Simulation summary

At the RPBE level, Al substituting for Ru at the Σ3 (111)[1-10] symmetric tilt grain boundary in CsCl-type RuAl (with 1.62 solute atoms per square nanometre) (remark: not checked against measurements) shows a segregation energy from the same sort of site in bulk RuAl (negative if bound) (most stable site) of -0.57 eV.